Formula & Symmetry & Case & Method & Remark & Result \\
\hline
HfZrGe2O8 & Cm & - & MACE-MPA-0 (machine-learned potential) & - & GH 58.30 GPa; VRH Young's modulus 156.7 GPa; νH 0.343; longitudinal sound speed in the polycrystalline material 6.450 km s⁻¹; shear sound speed (polycrystalline) 3.150 km s⁻¹; θD from elastic constants 450.5 K \\
ReWSe3Te & P3m1, trigonal & - & r²SCAN+rVV10 & - & electronic DOS in a window of about ±0.2 eV centered on the Fermi energy 0.460 states/eV per atom \\
HgCd2S3 & I-4m2, tetragonal & -2% biaxial strain in the (001) plane & PBEsol & - & frequency of the lowest Γ-point optical mode (negative values denote imaginary frequencies) 28.28 cm^-1 \\
VW3S8 & Pmm2, orthorhombic & +1.6% uniaxial strain along [100], other dimensions held & GFN1-xTB (tight binding) & - & electronic DOS in a window of about ±0.4 eV centered on the Fermi energy 0.402 states/eV per atom; E(ε) − E(0) 2.335 meV/atom; tension-positive uniaxial stress 2.615 GPa \\
Ta2ScAlO8 & P2, monoclinic & - & SevenNet-l3i5+D3(BJ) (machine-learned potential) & - & GH 78.05 GPa; VRH Young's modulus 206.7 GPa; νH 0.324; longitudinal sound speed in the polycrystalline material 6.504 km s⁻¹; shear sound speed (polycrystalline) 3.318 km s⁻¹; θD from elastic constants 498.2 K \\
LiCu3In2 & P63/mmc & - & PBEsol & - & theoretical energy band gap 0.00 eV \\
AlGa5N5P & Cm, monoclinic & +0.5% uniaxial strain along [010] & PBE & - & E(ε) − E(0) 0.227 meV/atom; tension-positive uniaxial stress 1.187 GPa \\
NiCo2Fe3 & P4/mmm, tetragonal & +1% biaxial strain in the (100) plane, other dimensions held & PBE & - & theoretical energy band gap 0.00 eV \\
ordered GaTe0.5Se0.5 & P-6m2, hexagonal & - & PBE+D3(BJ) & - & frequency of the lowest Γ-point optical mode (negative values denote imaginary frequencies) 18.98 cm^-1 \\
GaBP2 & P3m1, trigonal & - & PBE & - & GH 78.59 GPa; VRH Young's modulus 188.0 GPa; elastic stiffness c11 204.0 GPa; elastic stiffness c12 46.85 GPa; elastic stiffness c13 35.79 GPa \\
CuPt-ordered Ga0.5Al0.5As & - & - & PBE & doubtful & static dielectric constant κ 14.5 \\
Cu5Ca & P6/mmm, hexagonal & +0.5% biaxial strain in the (11-20) plane & PBE & - & electronic DOS in a window of about ±0.2 eV centered on the Fermi energy 0.425 states/eV per atom \\